Within r²SCAN+rVV10, a Mo vacancy near the interface of amorphous HfO2 on monolayer MoS2 (3.0 Å into the monolayer MoS2 from interface 1, at a site bonded to 6 S) (remark: one site in one model; includes a wider rearrangement of the stack; the carrier is trapped on other atoms nearby; not converged with the cell's size; the same calculation in HSE06 missed its lab check) is found to have a transition level above valence band of monolayer MoS2 (+4/+3) of 0.16 eV, a transition level above valence band of monolayer MoS2 (+3/+2) of 0.62 eV, a transition level above valence band of monolayer MoS2 (+2/+1) of 0.72 eV, a transition level above valence band of monolayer MoS2 (+1/0) of 1.17 eV and a transition level above valence band of monolayer MoS2 (0/-2) of 1.21 eV.